Computed values

Compound, Space group, Case, Theory, Remark, Work function Φ [eV], experimental value
(100)-oriented CrB-type TiB surface, -, film 8.1 angstroms in thickness, HSE, -, 3.82, -
Pd-Ni compound PdNi4, "C2/m, No. 12", "(100) face, film 3.6 angstroms in thickness", DFT-LDA, -, 4.86, -
Ir-Rh compound Ir4Rh3, "I4/mmm, No. 139", "(001) face, film 13.3 angstroms in thickness", GGA-PBEsol, -, 5.08, -
(11-20)-oriented NiTeS2 surface, "R-3m, No. 166", film 5.1 angstroms in thickness, r²SCAN, -, 5.06, -
Ce2S3 (cerium sulfide), "Pnma, No. 62", "(001) face, film 7.6 angstroms in thickness", GGA-PBEsol, -, 3.66, "Ce2S3 (phase not stated): work function = 3.95 eV (1700 K, thermionic emission)"
Cu2P (copper phosphide), -, "thin (111)-oriented layer, thickness ~12 Å, Pd replacing the outermost Cu atoms", HISS+SOC, -, 4.65, -
(110)-oriented HfTi3C2N2 surface, "P4mm, No. 99", film 6.5 angstroms in thickness, HSE, -, 3.17, -
Zn2WMoN4, P-6m2, "(11-20) surface, 7.2 Å film", HSE, "doubtful: the run may have ended in a false, metastable or unconverged electronic or spin state", 3.95, -
Ti-Ga compound Ti3Ga, "Pmmn, No. 59", "(100) face, film 9.2 angstroms in thickness", GGA-PBEsol, -, 4.39, -
Ba-Pb compound Ba3Pb5, "Cmcm, No. 63", "(100) face, film 11.1 angstroms in thickness", GGA-PBEsol, -, 2.53, -
Au-Al compound Au2Al, "Cmc21, No. 36", "(010) face, film 13.3 angstroms in thickness", HSE, -, 4.73, -
TaWSi4 (tantalum tungsten silicide), "P4/mmm, No. 123", "(101) face, film 12.0 angstroms in thickness", DFT-LDA, -, 5.17, -
Sr3As2 (strontium arsenide), "Immm, No. 71", "(100) face, film 11.4 angstroms in thickness", GGA-PBEsol, -, 3.11, -
Sr2PbGe2 (strontium lead germanide), "Cmmm, No. 65", "(100) face, film 8.1 angstroms in thickness", r2SCAN+rVV10, -, 3.23, -
Hf-Ta-Nb compound HfTa4Nb5, "P4/mmm, No. 123", "(101) face, film 9.7 angstroms in thickness", HISS, -, 3.71, -
CoAgAl2, I-4m2, "(100) surface, 11.0 Å film", r2SCAN+rVV10, -, 4.12, -
Ba-Pd-Cu compound Ba3Pd2Cu2, "C2/m, No. 12", "(010) face, film 6.6 angstroms in thickness", GGA-PBEsol, -, 2.83, -
LaAl2Ge2 (lanthanum aluminum germanide), -, "thin (11-20)-oriented layer, film thickness ~8 Å", DFT-LDA, -, 3.87, -
Mg4ScSe5 (magnesium scandium selenide), "I4/mmm, No. 139", "(110) face, film 10.8 angstroms in thickness", rev-vdW-DF2, -, 3.45, -
Sc2Sb2Se3Te3, Cm, "sheet, 3 layers", r2SCAN+rVV10, doubtful, 4.05, -
AlB2P2As, I-4m2, "(100) surface, 8.6 Å film", HSE, doubtful, 4.97, -
ZrNi2Si (zirconium nickel silicide), "P63/mmc, No. 194", "(10-10) face, film 6.8 angstroms in thickness", r²SCAN, -, 3.70, -
(100)-oriented D0a NbPt3 surface, -, film 9.1 angstroms in thickness, GGA-PBEsol, -, 5.12, -
(010)-oriented MoPt2-type WPt2 surface, -, film 7.9 angstroms in thickness, mTASK, -, 4.46, -
Au-Zn-Al compound Au2ZnAl2, "Pmmn, No. 59", "(010) face, film 10.8 angstroms in thickness", GGA-PBEsol, -, 4.67, -
Zr-Ni-In compound Zr2Ni2In, "Cmmm, No. 65", "(110) face, film 3.8 angstroms in thickness", r²SCAN, -, 3.60, -
Ba-Ni-Cu compound Ba2NiCu, "R3m, No. 160", "(11-20) face, film 8.6 angstroms in thickness", HSE, -, 2.40, -
BaMgAl2Si (barium magnesium aluminum silicide), "Imm2, No. 44", "(100) face, film 9.0 angstroms in thickness", HISS, -, 3.03, -
Mn-Pt-Cu compound MnPt2Cu6, "C2/m, No. 12", "(001) face, film 11.1 angstroms in thickness", r²SCAN, not the ground state, 4.87, -
Mo-Cr compound Mo2Cr, "P-3m1, No. 164", "(0001) face, film 13.2 angstroms in thickness", r²SCAN, -, 3.89, -
Hf-Ta-Fe compound Hf3TaFe4, "P4/mmm, No. 123", "(110) face, film 10.9 angstroms in thickness", r2SCAN+rVV10, -, 4.58, -
Au5Ag, P-62m, "(10-10) surface, 8.6 Å film", HSE, -, 4.90, -